{"formula": "chalcopyrite silver indium diselenide", "sg": "I-42d", "case": "(110)-oriented surface, 8.6 Å thick", "xc": "HSEsol", "theoretical minimum vertical band gap [eV]": 1.929, "measured": "bulk AgInSe2 (chalcopyrite, I-42d): band gap 1.24 eV"}
{"formula": "PAsO4", "sg": "Pnma", "xc": "GLLB-SC", "theoretical minimum vertical band gap [eV]": 7.744}
{"formula": "rhombohedral SSb2Te2", "sg": "R3m", "xc": "PBEsol+D3(BJ)", "theoretical minimum vertical band gap [eV]": 0.488}
{"formula": "W2Mo3S3Se7", "sg": "Cm", "xc": "r²SCAN", "theoretical minimum vertical band gap [eV]": 1.619}